Compound & System & Functional & Remark & Length of the shortest adsorbate-to-surface Zr-Cl bond [angstrom] & Largest Δr(Zr–Cl) upon adsorption [angstrom] \\
\hline
ZrCl4 on Si0.5Ge0.5(100)-(2×1):Cl, one Cl on every dimer atom & adsorbed as the whole molecule, 0.82 per square nanometre & r2SCAN+rVV10 & one random arrangement of the alloy & 3.45 & 0.013 \\